Calculated properties

monoclinic hafnium(IV) oxide in P2₁/c, #14, complex of substitutional Ba on the Hf site and H in an interstitial position, net spin 1 μB at charge -2 and 0 μB at charge -3
functional: HISS
remark: one charge is never the lowest (negative U); one vibration describes it poorly; the host also self-traps holes; such values missed their lab check
emission width at 0 K (hole capture at charge -3): 0.49 eV